{"formula": "Pb4 S4 Sn1 Te1", "sg": "I4mm", "xc": "PBEsol", "computed E_g [eV]": 0.4}
{"formula": "Cl6 Hg1 Rb1 Tl1", "sg": "P312", "case": "at the lattice parameters of CsHgTlCl6", "xc": "r2SCAN", "electron effective mass [m_e]": 0.98}
{"formula": "zeta-Ti4N3", "xc": "PBEsol", "atomic volume [Å3/atom]": 10}
{"formula": "LiCrSe2", "sg": "R-3m", "xc": "PBEsol+DMFT", "largest persistent d-electron local moment in the paramagnet [μB]": 3.222, "max. instantaneous d moment [μB]": 3.416}